DFT results

r²SCAN gives Y3Au4Zn7 [C2/m] a colour CIELAB (L*) of 82, a colour CIELAB (a*) of 4, a colour CIELAB (b*) of 5 and a colour CIELAB (C*) of 6.
r2SCAN+rVV10 gives Y3Ca2Te6 [C2/m] a colour CIELAB (L*) of 58, a colour CIELAB (a*) of -3, a colour CIELAB (b*) of -12 and a colour CIELAB (C*) of 12.
r²SCAN predicts that AlGaCuV [Pmmm] has a colour CIELAB (L*) of 74, a colour CIELAB (a*) of -2, a colour CIELAB (b*) of 3 and a colour CIELAB (C*) of 3.
r²SCAN predicts that Al4Pd2CaSr [Amm2] has a colour CIELAB (L*) of 74, a colour CIELAB (a*) of 9, a colour CIELAB (b*) of 0.00 and a colour CIELAB (C*) of 9.
r²SCAN predicts that LaIr2PdAl4 [R-3m] has a colour CIELAB (L*) of 78, a colour CIELAB (a*) of -2, a colour CIELAB (b*) of 5 and a colour CIELAB (C*) of 5.
r²SCAN gives CuCaSrAs2 [Cmc21] a colour CIELAB (L*) of 54, a colour CIELAB (a*) of -1, a colour CIELAB (b*) of -14 and a colour CIELAB (C*) of 14.
r²SCAN predicts that RuMnRbAs2 [I-4m2] has a colour CIELAB (L*) of 65, a colour CIELAB (a*) of 6, a colour CIELAB (b*) of 0.00 and a colour CIELAB (C*) of 6.
r²SCAN predicts that GaMgCaBa [F-43m] has a colour CIELAB (L*) of 84, a colour CIELAB (a*) of -5, a colour CIELAB (b*) of 0.00 and a colour CIELAB (C*) of 5.
r²SCAN predicts that In8Pd4Sr [I4/mmm] has a colour CIELAB (L*) of 84, a colour CIELAB (a*) of -1, a colour CIELAB (b*) of 5 and a colour CIELAB (C*) of 5.
r²SCAN gives Ga9AgY2 [P4/mmm] a colour CIELAB (L*) of 88, a colour CIELAB (a*) of -1, a colour CIELAB (b*) of -1 and a colour CIELAB (C*) of 1.
r²SCAN gives Ga3Fe4Ti [Pmmm] a colour CIELAB (L*) of 79, a colour CIELAB (a*) of 1, a colour CIELAB (b*) of 5 and a colour CIELAB (C*) of 5.
r²SCAN gives Ga2Mo3VC2 [P3m1] a colour CIELAB (L*) of 73, a colour CIELAB (a*) of -1, a colour CIELAB (b*) of -1 and a colour CIELAB (C*) of 1.
r²SCAN gives GaZn4Ir [C2/c] a colour CIELAB (L*) of 80, a colour CIELAB (a*) of -1, a colour CIELAB (b*) of 4 and a colour CIELAB (C*) of 4.
r²SCAN gives La2CuGa3 [Pmm2] a colour CIELAB (L*) of 71, a colour CIELAB (a*) of -1, a colour CIELAB (b*) of -2 and a colour CIELAB (C*) of 2.
r²SCAN predicts that Ru6Sc5Sb [Immm] has a colour CIELAB (L*) of 72, a colour CIELAB (a*) of -1, a colour CIELAB (b*) of 0.00 and a colour CIELAB (C*) of 1.
r²SCAN gives InPd7As2 [I4/mmm] a colour CIELAB (L*) of 81, a colour CIELAB (a*) of 1, a colour CIELAB (b*) of 6 and a colour CIELAB (C*) of 6.
r²SCAN gives SnIn4Au3Sr2 [P-4m2] a colour CIELAB (L*) of 80, a colour CIELAB (a*) of 4, a colour CIELAB (b*) of 3 and a colour CIELAB (C*) of 5.
r2SCAN+rVV10 gives Ca4Au2Bi5 [P2/m] a colour CIELAB (L*) of 85, a colour CIELAB (a*) of -2, a colour CIELAB (b*) of 10 and a colour CIELAB (C*) of 10.
r²SCAN gives Al9IrSr [P63/mmc] a colour CIELAB (L*) of 83, a colour CIELAB (a*) of 1, a colour CIELAB (b*) of -1 and a colour CIELAB (C*) of 1.
r2SCAN+U predicts that Sr3Mn2ScO9 [P-3m1] has a colour CIELAB (L*) of 53, a colour CIELAB (a*) of -8, a colour CIELAB (b*) of -2 and a colour CIELAB (C*) of 8.
r²SCAN gives PtPd8Sb2 [Immm] a colour CIELAB (L*) of 82, a colour CIELAB (a*) of 0.00, a colour CIELAB (b*) of 4 and a colour CIELAB (C*) of 4.
r²SCAN gives Ni7SbP2 [I4/mmm] a colour CIELAB (L*) of 77, a colour CIELAB (a*) of 0.00, a colour CIELAB (b*) of 6 and a colour CIELAB (C*) of 6.
r²SCAN gives PtMnHf2 [P4/mmm] a colour CIELAB (L*) of 77, a colour CIELAB (a*) of 0.00, a colour CIELAB (b*) of -1 and a colour CIELAB (C*) of 1.
r²SCAN predicts that Ga2CdPt2Li [P-3m1] has a colour CIELAB (L*) of 90, a colour CIELAB (a*) of -4, a colour CIELAB (b*) of 12 and a colour CIELAB (C*) of 13.